AlMo₂Ru [Fm-3m] was studied in DFT-PBE, where its volume per atom equals 15.2 Å^3/atom. ordered In₀.₇₅Ga₀.₂₅P₀.₇₅As₀.₂₅ [Imm2] (50% unlike-species pairs, Imm2 ordering) was studied in MACE-MPA-0+D3(BJ) (machine-learned potential), where its volume per atom equals 25.1 Å^3/atom.